Computed values

CrIr2Zn (P4/mmm); DFT (r2SCAN); net magnetic moment: 0.00 μB/atom
Pb2ZnCoO6 (R3); r²SCAN+U; net magnetic moment: 0.00 μB/atom
Rb3CrPu2Te6 (C2/m); r²SCAN+rVV10; net magnetic moment: 0.00 μB/atom
Rb2USnS4 (P2/m); r²SCAN+rVV10; net magnetic moment: 0.00 μB/atom
Ca8Al3 (P-1); DFT (r2SCAN); net magnetic moment: 0.05 μB/atom
Sc3Cu (Pnma); DFT (r2SCAN); net magnetic moment: 0.00 μB/atom
Na3Cr3TiS8 (R-3m); DFT (r2SCAN); net magnetic moment: 0.00 μB/atom
delta-Pu (Fm-3m); DFT (r2SCAN); net magnetic moment: 0.00 μB/atom
CaCoN (P4/mmm); DFT (r2SCAN); net magnetic moment: 0.00 μB/atom
BaSr2IrO5 (Immm); DFT (r2SCAN); net magnetic moment: 0.00 μB/atom
VRuPt2 (P4/mmm); DFT (r2SCAN); net magnetic moment: 0.10 μB/atom
CaCo4Zn8 (I4/mmm); DFT (r2SCAN); net magnetic moment: 0.42 μB/atom
FeIr3Al4 (P4/mmm); DFT (r2SCAN); net magnetic moment: 0.00 μB/atom
Ag2CuAlS4 (I-4); DFT (r2SCAN); net magnetic moment: 0.06 μB/atom
Fr2CrS2 (Ibam); r²SCAN+rVV10; net magnetic moment: 0.00 μB/atom
Eu2ZnGa (Fm-3m); DFT (r2SCAN); net magnetic moment: 0.00 μB/atom
Sr11Sb10 (I4/mmm); r²SCAN+rVV10; net magnetic moment: 0.04 μB/atom
Ba2CuO2I2 (I4/mmm); r²SCAN+rVV10; net magnetic moment: 0.00 μB/atom
Na2InCrF8 (Cmmm); r²SCAN+U; net magnetic moment: 0.25 μB/atom
LaSc2Ag2 (P4/mbm); DFT (r2SCAN); net magnetic moment: 0.00 μB/atom
Ca3LaMg2 (Pmc2_1); DFT (r2SCAN); net magnetic moment: 0.07 μB/atom
MnFe4Pt15 (P4/mmm); DFT (r2SCAN); net magnetic moment: 0.00 μB/atom
Fe2NiPtN (P4/mmm); DFT (r2SCAN); net magnetic moment: 1.33 μB/atom
NaMn3(CO3)4 (R32); r²SCAN+U; net magnetic moment: 0.70 μB/atom